Simulation summary

Crystal; Case; Theory; Remark; Initial-state contribution to the Ga 1s binding energy shift from the average over Ga atoms in the defect-free film [eV]; Initial-state Ga 1s core-level shift (CLS) from the same atom's binding energy in the pristine structure [eV]
amorphous Ga2O3; "Ga atom (bonded to 5 O; to 6 O without the defect; 2.64 Å from the defect) at interstitial H (charge +1; as a hydroxyl; nearest metals Ga at 2.3 Å, Ga at 2.6 Å, Ga at 2.7 Å, Ga at 2.7 Å and Ga at 2.9 Å)"; r2SCAN; "not checked against measurements; a learned potential made the glass; without the cell's charged background, about 0.2 eV higher per unit of positive charge; with the core hole its sign may differ"; 0.17; 0.35
gallium zinc oxide (amorphous, 1 Ga per 2 Zn); "Ga atom (bonded to 4 O; to 5 O without the defect; 3.43 Å from the defect) at an O vacancy holding one H (charge -1; as H on metal; the missing O was bonded to 1 Ga and 2 Zn; nearest metals Zn at 1.3 Å, Zn at 2.0 Å, Ga at 2.7 Å, Ga at 3.2 Å and Ga at 3.4 Å)"; r2SCAN; "not checked against measurements; a learned potential made the glass; metals trap two of the electrons, and in HSE06 such forms are almost never as stable as charge +1; without the cell's charged background, about 0.2 eV higher per unit of positive charge; with the core hole its sign may differ"; -0.07; -0.13